Relaxed structures from a DFT study of these cases:
- N on O's site with added H near the interface of amorphous HfO2 on amorphous In3GaZn2O8
- N on O's site near the interface of amorphous HfO2 on amorphous In3GaZn2O8

They can include metastable forms and reference structures, such as a clean host or a free molecule. Learned potentials proposed many of the starting structures, and made any amorphous part.

A periodic cell (Ga10HHf40In30NO159Zn20, charge +4), relaxed in r2SCAN:
261
Lattice="11 0 0 0 11 0 0 0 26.6804" pbc="T T T"
O 4.422 5.761 0.344
In 1.774 9.27 0.272
O 5.12 0.013 0.516
Ga 0.884 4.096 0.728
O 3.527 8.285 0.743
In 9.675 1.843 0.927
O 10.548 5.397 0.885
Zn 5.095 1.879 1.08
O 0.469 7.787 1.132
O 7.044 5.319 1.418
Zn 6.96 7.411 1.428
O 7.461 9.675 1.489
O 8.911 7.365 1.617
In 9.677 9.414 1.778
O 0.64 2.628 1.905
O 1.998 5.081 1.949
O 0.764 10.217 1.918
In 1.928 0.963 2.001
In 4.9 9.538 1.98
In 3.697 6.538 2.107
Zn 7.256 0.425 2.292
In 8.93 5.259 2.298
O 9.29 0.423 2.445
O 3.619 2.162 2.449
Zn 5.937 4.149 2.437
Ga 0.789 6.464 2.412
O 6.466 2.298 2.458
O 9.204 3.206 2.738
O 5.429 7.638 2.758
O 3.173 10.425 2.988
Zn 3.057 3.823 3.253
O 2.159 7.323 3.368
O 4.627 5.056 3.488
O 10.559 5.891 3.644
O 5.809 10.732 3.576
In 1.6 9.25 3.742
Zn 4.27 0.886 3.877
Zn 7.785 2.468 3.877
In 0.042 3.406 3.944
O 10.343 9.123 3.899
O 7.95 5.647 4.203
O 0.772 1.296 4.267
In 10.008 0.174 4.46
In 5.817 6.633 4.625
In 9.28 7.397 4.561
O 8.049 0.71 4.842
O 1.879 4.001 4.75
O 7.342 8.12 4.877
In 6.679 9.955 5.325
O 3.575 1.347 5.577
O 7.054 3.128 5.578
O 9.824 3.658 5.628
Ga 8.113 4.663 5.791
O 3.913 7.045 5.768
O 1.916 9.431 5.852
In 2.637 5.396 6.066
In 1.601 1.066 6.23
O 6.367 5.54 6.293
O 10.055 7.818 6.45
O 10.642 0.114 6.515
O 4.866 9.766 6.55
Ga 3.42 8.586 6.636
Zn 5.464 3.633 6.711
In 7.691 1.464 6.783
Zn 0.232 9.251 6.896
Ga 4.36 0.5 7.02
O 7.596 10.401 7.166
O 3.761 4.244 7.353
O 1.083 5.632 7.417
O 5.699 1.627 7.492
In 10.748 4.019 7.526
O 8.856 5.221 7.49
Ga 9.28 7.01 7.849
O 0.841 2.247 7.907
O 2.832 0.366 8.026
O 8.982 2.304 8.116
Zn 6.351 6.164 8.063
O 2.988 8.211 8.447
O 7.664 7.523 8.518
In 10.292 0.701 8.601
O 6.232 4.049 8.568
O 0.378 9.848 8.819
Zn 1.483 6.819 8.922
In 7.185 9.493 8.975
Zn 2.167 2.076 9.306
In 8.143 3.927 9.274
O 10.485 7.151 9.271
In 4.238 4.558 9.374
Zn 5.792 1.921 9.467
In 2.36 9.962 9.601
O 10.18 4.422 9.712
O 5.465 6.255 9.791
O 9.016 10.18 9.787
O 4.001 2.548 9.882
O 6.31 0.116 10.03
O 2.764 5.939 10.181
Ga 10.436 8.924 10.293
In 4.096 7.625 10.523
O 10.151 1.423 10.622
O 7.318 2.561 10.626
O 2.049 0.674 10.748
Ga 9.826 6.075 10.755
O 1.278 8.296 10.808
O 6.184 8.691 10.762
O 1.577 3.173 11.121
O 8.102 5.206 11.127
In 8.204 0.699 11.155
O 3.76 9.559 11.171
O 9.1 7.761 11.284
In 6.987 6.916 11.398
In 10.545 3.306 11.505
Ga 5.463 10.316 11.579
Zn 0.491 0.541 11.826
In 3.491 1.989 11.894
In 2.061 5.015 11.938
O 10.912 5.474 12.144
Zn 7.179 3.53 12.248
O 3.934 4.092 12.194
O 10.66 9.837 12.179
O 5.404 1.131 12.363
O 5.009 6.875 12.497
O 7.561 10.402 12.701
In 1.203 8.45 12.874
O 8.24 1.975 13.07
In 8.982 8.857 13.101
N 9.482 2.613 13.327
Ga 4.821 5.221 13.275
O 10.506 1.473 13.422
O 2.481 1.039 13.503
O 2.135 6.515 13.471
O 5.14 9.994 13.623
O 6.392 4.363 13.712
O 7.463 7.51 13.651
O 1.02 3.875 13.944
Zn 5.655 8.165 13.879
O 10.536 7.674 13.977
Hf 6.412 0.542 14.183
Hf 0.159 5.742 14.284
Zn 3.36 10.47 14.314
O 2.291 8.82 14.646
Hf 1.237 2.05 14.686
Zn 9.885 0.333 14.98
O 4.224 5.314 15.047
O 5.112 1.983 15.056
O 9.449 5.319 15.217
O 8.121 0.102 15.336
Zn 7.927 6.632 15.292
Hf 3.073 7.024 15.384
O 0.651 10.955 15.408
O 4.869 8.007 15.635
Hf 5.723 3.886 15.696
O 10.43 2.225 15.921
O 1.32 6.06 15.955
O 2.438 2.448 16.212
O 7.447 2.666 16.193
O 5.896 10.868 16.179
O 3.165 10.757 16.289
O 6.92 5.346 16.395
Hf 9.099 3.813 16.516
H 10.631 1.879 16.803
Hf 1.476 9.742 16.752
Hf 4.379 1.244 16.878
O 7.667 7.92 16.879
Hf 5.821 8.968 17.145
Hf 7.764 0.828 17.262
O 4.705 3.408 17.338
O 2.57 7.883 17.302
O 10.813 8.213 17.35
O 0.127 4.196 17.539
O 9.533 10.708 17.628
Hf 2.01 3.351 17.927
Hf 0.877 6.552 17.918
O 9.178 2.124 18.203
O 8.695 4.761 18.153
O 5.984 1.282 18.329
Hf 7.048 6.071 18.333
Hf 9.06 8.781 18.274
O 5.376 7.422 18.403
O 7.259 10.006 18.443
O 4.544 9.915 18.499
O 1.313 10.677 18.496
O 3.353 1.906 18.677
O 2.28 5.17 18.777
O 0.825 2.144 19.017
Hf 10.466 0.549 19.288
O 6.024 4.83 19.337
Hf 10.102 3.705 19.438
O 8.367 7.209 19.436
Hf 5.265 3.022 19.478
O 10.739 5.888 19.541
Hf 3.726 8.17 19.469
O 1.573 7.68 19.7
O 10.066 9.453 19.931
Hf 5.944 10.728 20.024
Hf 2.534 0.677 20.115
O 6.854 2.454 20.506
O 4.547 1.036 20.715
O 9.848 1.965 20.689
O 8.739 4.525 20.681
O 3.683 6.582 20.712
O 2.743 9.71 20.733
Hf 1.591 5.743 20.753
O 5.115 9.051 20.9
O 0.645 0.181 21.005
O 0.547 3.97 21.01
Hf 9.325 6.367 21.15
O 4.312 3.708 21.155
Hf 0.729 9.07 21.212
O 7.418 10.651 21.309
O 2.315 1.924 21.711
O 0.165 6.981 21.872
Hf 7.549 3.49 21.997
Hf 0.323 2.128 22.128
O 8.066 7.631 22.072
Hf 4.471 5.501 22.285
O 6.476 5.209 22.384
O 2.31 5.63 22.606
Hf 3.942 9.144 22.632
Hf 4.191 2.157 22.668
Hf 8.247 9.544 22.657
O 2 8.573 22.82
O 10.266 9.403 22.769
O 4.252 0.04 23.11
O 8.929 5.381 23.052
O 6.242 2.36 23.23
O 8.98 2.617 23.251
O 4.852 7.389 23.285
O 0.638 0.679 23.719
O 4.096 4.046 23.653
O 0.503 3.265 23.809
Hf 7.322 6.604 23.815
Hf 1.41 6.892 23.888
O 8.67 10.933 24.226
O 7.327 8.661 24.258
O 3.25 1.825 24.546
Hf 9.784 4.219 24.54
Hf 7.578 1.707 24.669
Hf 10.547 10.253 24.697
O 6.182 0.198 24.917
O 10.985 5.917 24.911
O 3.782 9.208 24.861
O 5.809 5.806 24.988
O 2.858 6.323 25.094
O 0.632 8.511 25.246
Hf 4.178 0.129 25.272
Hf 1.233 1.893 25.276
O 8.088 3.526 25.453
O 8.466 6.272 25.485
Hf 3.91 4.333 25.625
Hf 4.554 7.398 25.613
Hf 7.328 9.91 26.089
O 10.902 0.556 26.198
O 10.65 3.123 26.183
O 9.334 9.16 26.219
O 2.223 3.505 26.284
Zn 6.807 4.684 26.3
O 5.337 3.155 26.357
Hf 10.084 7.122 26.364
O 2.442 0.329 26.523
O 7.988 0.972 26.616
O 6.105 8.3 26.56

A periodic cell (Ga10HHf40In30NO159Zn20, charge +4), relaxed in r2SCAN:
261
Lattice="11 0 0 0 11 0 0 0 26.6804" pbc="T T T"
In 1.736 9.253 0.272
O 4.374 5.812 0.359
O 5.095 10.95 0.498
Ga 0.832 4.076 0.733
O 3.488 8.285 0.761
In 9.631 1.824 0.932
O 10.494 5.375 0.902
Zn 5.024 1.769 1.086
O 0.441 7.754 1.127
O 7.025 5.34 1.403
Zn 6.927 7.411 1.441
O 7.425 9.661 1.491
O 8.883 7.35 1.639
In 9.633 9.392 1.783
O 0.577 2.611 1.907
O 0.714 10.186 1.918
In 1.861 0.941 2.011
O 1.955 5.05 1.957
In 4.858 9.506 1.995
Zn 5.767 4.082 2.109
In 3.652 6.532 2.139
Zn 7.225 0.409 2.303
In 8.872 5.233 2.324
O 9.256 0.399 2.444
O 3.553 2.127 2.442
Ga 0.739 6.428 2.408
O 6.399 2.241 2.459
O 9.143 3.182 2.766
O 5.399 7.615 2.78
O 3.127 10.405 2.983
Zn 3.029 3.8 3.253
O 4.623 4.996 3.41
O 2.1 7.29 3.377
O 5.771 10.692 3.576
O 10.524 5.845 3.658
In 1.555 9.222 3.726
Zn 4.248 0.87 3.847
Zn 7.672 2.482 3.88
O 10.299 9.097 3.913
In 10.985 3.403 3.952
O 0.715 1.278 4.246
O 7.932 5.607 4.257
In 9.959 0.15 4.458
In 5.818 6.525 4.603
In 9.256 7.366 4.588
O 8.005 0.686 4.843
O 1.85 3.928 4.764
O 7.309 8.06 4.892
In 6.642 9.901 5.308
O 3.558 1.336 5.546
O 7.03 3.101 5.623
O 9.793 3.616 5.673
O 3.899 6.958 5.726
Ga 8.097 4.627 5.847
O 1.901 9.373 5.818
In 2.617 5.324 6.077
In 1.583 1.099 6.176
O 6.345 5.503 6.359
O 10.655 0.062 6.507
O 10.039 7.781 6.48
O 4.824 9.714 6.516
Ga 3.398 8.508 6.578
Zn 5.446 3.599 6.74
In 7.668 1.417 6.79
Zn 0.262 9.192 6.892
Ga 4.322 0.448 6.971
O 7.542 10.351 7.152
O 3.75 4.199 7.384
O 1.036 5.597 7.388
O 5.66 1.567 7.464
In 10.71 3.994 7.564
O 8.828 5.179 7.558
O 0.837 2.243 7.866
Ga 9.282 6.966 7.882
O 2.789 0.352 7.977
Zn 6.308 6.202 8.092
O 8.9 2.227 8.202
O 2.938 8.153 8.368
In 10.341 0.661 8.54
O 7.675 7.501 8.558
O 6.203 3.941 8.667
O 0.398 9.744 8.847
Zn 1.502 6.776 8.866
In 7.156 9.488 8.976
Zn 2.193 2.016 9.248
O 10.526 7.135 9.318
Zn 5.785 1.912 9.409
In 8.104 3.848 9.385
In 4.236 4.52 9.413
In 2.404 9.927 9.557
O 9.006 10.19 9.702
O 10.129 4.38 9.758
O 5.406 6.316 9.81
O 4.007 2.497 9.91
O 6.422 0.197 10.071
O 2.717 5.802 10.115
Ga 10.311 8.908 10.214
O 10.341 1.37 10.498
In 3.902 7.582 10.608
O 2.076 0.629 10.713
Ga 9.803 6.048 10.781
O 7.292 2.571 10.906
O 1.744 8.166 10.888
O 6.418 8.766 10.856
O 3.98 9.639 10.934
In 8.367 0.711 11.109
O 1.604 3.167 11.076
O 8.079 5.202 11.2
O 9.069 7.729 11.264
In 6.923 6.901 11.41
In 10.605 3.231 11.521
Ga 5.585 10.306 11.569
Zn 0.555 0.431 11.835
H 5.975 1.849 11.787
In 3.338 2.013 11.895
In 2.035 5.011 11.931
O 10.714 9.672 11.967
O 10.886 5.435 12.141
O 3.919 4.099 12.2
O 5.408 1.266 12.344
Zn 7.449 3.712 12.485
O 4.94 6.915 12.512
N 9.28 1.957 12.754
O 7.652 10.55 12.768
In 1.212 8.371 12.867
In 8.975 8.863 13.068
Ga 4.769 5.242 13.302
O 10.406 1.205 13.369
O 2.37 0.999 13.466
O 2.099 6.445 13.495
O 5.167 10.114 13.55
O 8.289 2.277 13.693
O 7.433 7.553 13.659
O 6.359 4.475 13.789
O 0.892 3.803 13.851
O 10.508 7.645 13.943
Zn 5.63 8.248 13.87
Hf 6.503 0.594 14.302
Hf 0.111 5.7 14.294
Zn 3.335 10.492 14.305
O 2.317 8.799 14.603
Hf 1.102 2.023 14.754
O 5.101 1.986 15.053
O 4.155 5.301 15.067
Zn 9.855 0.419 15.243
O 9.371 5.221 15.152
Zn 7.866 6.587 15.284
Hf 3.048 7.018 15.398
O 0.632 10.889 15.406
O 8.088 0.038 15.458
O 4.849 8.029 15.614
Hf 5.676 3.905 15.746
O 10.403 2.273 15.809
O 1.269 6.045 15.946
O 2.417 2.44 16.176
O 5.849 10.864 16.198
O 7.374 2.649 16.27
O 3.142 10.74 16.277
O 6.789 5.412 16.419
Hf 9.146 3.673 16.485
Hf 1.459 9.726 16.772
Hf 4.337 1.235 16.874
O 7.657 7.915 16.89
Hf 5.809 8.937 17.16
O 2.546 7.853 17.297
Hf 7.718 0.829 17.355
O 4.629 3.402 17.36
O 10.798 8.194 17.363
O 0.121 4.207 17.547
O 9.507 10.695 17.648
Hf 1.977 3.327 17.91
Hf 0.843 6.513 17.923
O 8.688 4.744 18.1
O 9.136 2.111 18.236
Hf 9.043 8.769 18.282
O 5.919 1.263 18.361
Hf 7.06 6.027 18.35
O 5.354 7.4 18.409
O 4.515 9.882 18.509
O 7.226 9.996 18.476
O 1.294 10.678 18.498
O 3.311 1.868 18.67
O 2.255 5.139 18.79
O 0.815 2.162 19.064
Hf 10.458 0.571 19.259
O 5.997 4.801 19.34
Hf 10.066 3.706 19.428
Hf 5.216 3.009 19.494
O 8.358 7.202 19.451
Hf 3.708 8.141 19.475
O 10.713 5.875 19.552
O 1.552 7.657 19.702
O 10.046 9.446 19.939
Hf 5.893 10.707 20.041
Hf 2.5 0.675 20.136
O 6.813 2.441 20.514
O 4.508 1.029 20.736
O 9.811 1.961 20.686
O 8.684 4.529 20.659
O 3.656 6.562 20.737
O 2.71 9.699 20.739
Hf 1.565 5.723 20.761
O 5.079 9.024 20.911
O 0.613 0.181 21.008
O 0.486 3.974 21.043
O 4.279 3.697 21.185
Hf 9.305 6.352 21.154
Hf 0.698 9.064 21.204
O 7.363 10.641 21.334
O 2.284 1.921 21.739
O 0.142 6.964 21.883
Hf 7.523 3.48 21.989
Hf 0.28 2.122 22.124
O 8.034 7.612 22.073
Hf 4.434 5.483 22.317
O 6.441 5.194 22.392
O 2.277 5.598 22.622
Hf 3.901 9.122 22.632
Hf 4.159 2.147 22.69
Hf 8.222 9.524 22.651
O 1.966 8.549 22.824
O 10.243 9.386 22.772
O 4.206 0.019 23.119
O 8.893 5.362 23.052
O 6.222 2.347 23.237
O 8.971 2.596 23.23
O 4.828 7.379 23.294
O 0.615 0.663 23.728
O 4.086 4.025 23.7
O 0.476 3.248 23.821
Hf 7.279 6.597 23.804
Hf 1.373 6.872 23.888
O 8.648 10.907 24.221
O 7.295 8.652 24.255
Hf 9.759 4.196 24.53
Hf 7.575 1.673 24.64
O 3.244 1.814 24.585
Hf 10.525 10.233 24.697
O 6.146 0.199 24.916
O 10.942 5.902 24.918
O 3.72 9.181 24.863
O 5.764 5.799 24.992
O 2.825 6.297 25.099
Hf 4.136 0.093 25.268
Hf 1.201 1.878 25.282
O 0.597 8.49 25.251
O 8.041 3.501 25.422
O 8.417 6.252 25.489
Hf 4.518 7.398 25.627
Hf 3.864 4.36 25.667
Hf 7.292 9.9 26.089
O 10.87 0.54 26.203
O 10.601 3.105 26.184
O 9.297 9.138 26.223
O 2.174 3.507 26.282
Zn 6.862 4.754 26.26
Hf 10.044 7.103 26.372
O 2.408 0.309 26.531
O 7.958 0.957 26.601
O 6.079 8.286 26.557
O 5.262 3.306 26.651

A periodic cell (Ga10HHf40In30NO159Zn20, charge +6), relaxed in r2SCAN:
261
Lattice="11 0 0 0 11 0 0 0 26.6804" pbc="T T T"
In 1.752 9.254 0.261
O 4.4 5.726 0.359
O 5.101 10.995 0.5
Ga 0.861 4.09 0.716
O 3.495 8.256 0.75
In 9.648 1.842 0.912
O 10.527 5.392 0.897
Zn 5.066 1.873 1.028
O 0.442 7.776 1.135
O 7.004 5.307 1.434
Zn 6.939 7.407 1.429
O 7.441 9.641 1.478
O 8.888 7.343 1.645
In 9.648 9.402 1.765
O 0.596 2.626 1.889
O 0.732 10.204 1.907
In 1.891 0.955 1.966
O 1.971 5.046 1.973
In 4.886 9.504 1.956
In 3.68 6.512 2.121
Zn 7.229 0.436 2.179
In 8.893 5.236 2.291
O 9.255 0.413 2.423
O 3.578 2.168 2.376
Zn 5.885 4.13 2.422
Ga 0.76 6.44 2.402
O 6.382 2.276 2.487
O 9.154 3.19 2.754
O 5.417 7.61 2.778
O 3.161 10.42 2.943
Zn 3.014 3.788 3.246
O 2.134 7.284 3.375
O 4.595 5.02 3.528
O 5.821 10.711 3.526
O 10.544 5.832 3.649
In 1.597 9.227 3.689
Zn 4.307 0.903 3.751
Zn 7.731 2.422 3.872
In 0.008 3.427 3.908
O 10.322 9.1 3.894
O 0.728 1.3 4.188
O 7.934 5.609 4.235
In 9.995 0.154 4.415
In 5.843 6.562 4.62
In 9.282 7.369 4.557
O 8.05 0.687 4.849
O 1.871 3.882 4.807
O 7.341 8.051 4.965
In 6.7 9.927 5.248
O 3.568 1.361 5.446
O 7.09 3.096 5.622
O 9.837 3.63 5.658
Ga 8.142 4.629 5.813
O 3.982 6.963 5.781
O 1.929 9.35 5.792
In 2.731 5.306 6.038
In 1.592 1.177 6.095
O 6.373 5.463 6.371
O 4.872 9.703 6.442
O 10.691 0.12 6.479
O 10.065 7.79 6.452
Ga 3.427 8.528 6.552
Ga 4.351 0.433 6.816
In 7.737 1.426 6.793
Zn 5.507 3.572 6.757
Zn 0.258 9.236 6.818
O 7.594 10.364 7.124
O 1.152 5.662 7.335
O 5.678 1.53 7.375
O 3.822 4.193 7.409
In 10.824 4.081 7.466
O 8.861 5.21 7.527
O 2.84 0.339 7.865
O 0.878 2.282 7.862
Ga 9.315 7.01 7.872
Zn 6.353 6.394 7.953
O 8.948 2.185 8.257
O 3.026 8.204 8.391
In 10.407 0.671 8.562
O 7.73 7.565 8.591
O 6.26 3.713 8.82
Zn 1.518 6.853 8.814
O 0.425 9.784 8.779
In 7.239 9.568 8.948
Zn 2.393 1.96 9.006
Zn 5.705 1.863 9.319
In 8.205 3.922 9.297
O 10.541 7.143 9.287
In 4.346 4.566 9.423
In 2.392 9.971 9.491
O 10.29 4.466 9.631
O 5.532 6.319 9.681
O 9.086 10.152 9.756
O 3.977 2.563 9.87
O 6.487 0.314 10.092
O 2.799 5.95 10.069
Ga 10.519 8.925 10.309
In 4.121 7.646 10.437
O 2.178 0.743 10.588
O 10.444 1.212 10.647
O 6.282 8.851 10.736
Ga 9.903 6.107 10.785
O 1.356 8.269 10.843
O 8.143 5.341 11.046
O 3.82 9.598 10.985
In 8.395 0.636 11.116
O 8.26 2.731 11.123
In 10.58 3.184 11.213
In 7.065 7.064 11.331
O 9.2 7.808 11.335
Ga 5.425 10.412 11.51
O 1.577 3.155 11.711
In 2.116 5.147 11.826
Zn 0.823 0.446 11.918
In 3.448 2.034 11.895
O 4.024 4.188 12.003
O 10.908 5.329 12.163
O 10.743 9.844 12.18
O 5.309 1.139 12.391
Zn 7.557 3.882 12.414
O 5.083 6.883 12.396
In 1.205 8.422 12.913
O 7.785 10.691 12.884
N 9.829 2.392 13.235
Ga 4.88 5.22 13.207
In 9.056 8.938 13.161
H 1.18 3.405 13.265
O 2.27 0.878 13.399
O 5.121 9.895 13.45
O 10.356 1.282 13.537
O 2.105 6.446 13.472
O 7.517 7.59 13.647
O 6.446 4.426 13.752
O 8.818 2.716 13.858
Zn 5.661 8.099 13.879
O 10.54 7.607 13.979
Hf 6.226 0.462 14.248
O 0.898 3.625 14.192
Hf 0.139 5.699 14.301
Zn 3.373 10.384 14.267
O 2.342 8.763 14.647
O 4.195 5.273 14.944
Hf 1.263 1.553 15.099
O 5.163 2.03 15.085
O 9.415 5.241 15.187
Zn 7.929 6.641 15.316
O 0.38 10.582 15.347
Hf 3.075 6.959 15.391
O 7.828 0.296 15.552
Zn 9.685 0.306 15.564
O 4.858 7.932 15.614
Hf 5.744 3.966 15.762
O 10.527 2.102 15.986
O 1.279 6.046 15.957
O 5.392 10.69 15.986
O 2.728 0.11 16.08
O 2.495 2.607 16.222
O 7.452 2.845 16.37
O 6.714 5.569 16.404
Hf 9.312 3.694 16.526
Hf 4.253 1.307 16.84
O 7.678 8.011 16.846
Hf 1.386 9.618 16.807
Hf 5.783 8.959 17.133
O 2.532 7.876 17.285
O 4.68 3.442 17.352
O 10.778 8.241 17.374
Hf 7.699 1.043 17.453
O 0.137 4.248 17.582
O 9.458 10.78 17.637
Hf 0.811 6.526 17.945
Hf 1.99 3.394 17.973
O 8.708 4.813 18.054
O 5.858 1.278 18.271
O 9.165 2.192 18.298
Hf 8.989 8.836 18.295
Hf 7.059 6.062 18.351
O 5.346 7.449 18.404
O 4.422 9.925 18.44
O 7.169 10.066 18.422
O 1.262 10.685 18.46
O 3.313 1.917 18.666
O 2.256 5.215 18.794
O 0.829 2.179 19.079
Hf 10.456 0.613 19.283
O 6.01 4.832 19.341
O 8.342 7.267 19.444
Hf 5.22 3.039 19.478
Hf 10.066 3.768 19.488
Hf 3.681 8.173 19.462
O 10.69 5.912 19.563
O 1.523 7.698 19.686
O 10.031 9.519 19.92
Hf 5.865 10.706 20.028
Hf 2.498 0.692 20.116
O 6.837 2.428 20.439
O 8.651 4.581 20.649
O 4.506 1.048 20.705
O 9.814 2.008 20.721
O 3.636 6.598 20.728
O 2.693 9.722 20.727
Hf 1.554 5.786 20.786
O 5.057 9.044 20.876
O 0.615 0.209 20.999
O 0.505 4.016 21.038
O 4.288 3.715 21.151
Hf 9.279 6.404 21.181
Hf 0.681 9.1 21.216
O 7.339 10.648 21.306
O 2.29 1.943 21.709
O 0.127 7.011 21.879
Hf 7.509 3.468 21.965
Hf 0.305 2.145 22.135
O 8.005 7.655 22.078
Hf 4.445 5.505 22.29
O 6.448 5.193 22.391
O 2.28 5.645 22.626
Hf 3.892 9.132 22.635
Hf 4.155 2.157 22.671
Hf 8.188 9.57 22.671
O 1.953 8.585 22.823
O 10.207 9.427 22.762
O 8.906 5.407 23.047
O 4.209 0.029 23.099
O 6.209 2.356 23.2
O 8.917 2.64 23.257
O 4.829 7.388 23.283
O 4.06 4.045 23.645
O 0.601 0.683 23.714
O 0.467 3.271 23.814
Hf 7.281 6.604 23.817
Hf 1.379 6.902 23.912
O 8.624 10.95 24.246
O 7.287 8.662 24.27
O 3.221 1.822 24.543
Hf 9.742 4.222 24.54
Hf 7.518 1.725 24.683
Hf 10.506 10.259 24.697
O 6.142 0.199 24.904
O 10.948 5.92 24.917
O 3.742 9.191 24.859
O 5.769 5.8 24.988
O 2.822 6.316 25.115
O 0.595 8.514 25.248
Hf 4.14 0.117 25.26
Hf 1.2 1.894 25.271
O 8.069 3.522 25.485
O 8.426 6.261 25.493
Hf 3.891 4.316 25.62
Hf 4.517 7.384 25.621
Hf 7.285 9.901 26.079
O 10.864 0.561 26.196
O 10.623 3.129 26.175
O 9.297 9.149 26.216
O 5.34 3.127 26.302
O 2.203 3.494 26.284
Zn 6.785 4.698 26.301
Hf 10.05 7.116 26.366
O 2.406 0.314 26.508
O 7.924 0.971 26.647
O 6.064 8.291 26.569
